NbIrCo2 in P4/mmm
functional: N12
Θ<sub>D</sub> (elastic): 469.1 K

BaLiCuSi in R3m, No. 160, in the unit cell of BaPdCuSi
functional: r²SCAN
average nearest-neighbor distance: 2.636 angstrom
mean distance between the lithium site and the 6 closest atoms: 2.542 angstrom

Al<sub>4</sub>CoNi in P2/m, No. 10
functional: PBEsol+DMFT
largest lasting magnetic moment of any d shell in the paramagnetic regime: 0.083 Bohr magnetons
instantaneous d-shell moment (maximum over sites): 1.321 Bohr magnetons
mass enhancement m*/m: 1.172

CaCdGe in P4/nmm, No. 129
functional: DFT-LDA
DOS near E<sub>F</sub> (about ±0.2 eV): 0.233 states/eV per atom

V<sub>4</sub>Ga<sub>2</sub>CN in P-3m1, No. 164
functional: r²SCAN
remark: doubtful: the average over energy may be far from the value at the Fermi level itself, and can even change the other way
DOS near E<sub>F</sub> (about ±0.2 eV): 0.600 states/eV per atom

MgAl<sub>2</sub>O<sub>4</sub> in Cmcm, No. 63, ε = +2.25% along [100], all other strain components zero
functional: HISS
theoretical VBM–CBM gap: 8.19 eV

Rb2TeSOF4 in Cm
functional: OFR2
theoretical VBM–CBM gap: 2.10 eV

HfMoSn<sub>2</sub>S<sub>8</sub> in C2/m, No. 12
functional: MACE-MPA-0 (machine-learned potential)
bulk elastic modulus: 35 GPa

Cu<sub>2</sub>CrS<sub>4</sub> in P-42m, No. 111, ε<sub>biax</sub> = +2% in the (001) plane
functional: DFT-LDA
mean atomic volume: 19.0 Å³ per atom

Pt<sub>2</sub>CuAs in Fm-3m, No. 225
functional: PET-OMat-S (machine-learned potential)
mean atomic volume: 15.1 Å³ per atom

MgZn2CdS2Se2 in Pm
functional: SCAN+rVV10
electron effective mass: 0.17 m_e

Zn<sub>5</sub>S<sub>3</sub>SeTe in R3m, No. 160
functional: PET-OMat-S (machine-learned potential)
Hill-averaged shear modulus G<sub>H</sub>: 27.48 GPa
isotropic Young's modulus in the Voigt–Reuss–Hill (VRH) scheme: 71.15 GPa
second-order elastic constant C<sub>11</sub>: 94.28 GPa
second-order elastic constant C<sub>12</sub>: 40.16 GPa
second-order elastic constant C<sub>13</sub>: 34.30 GPa
second-order elastic constant C<sub>33</sub>: 114.7 GPa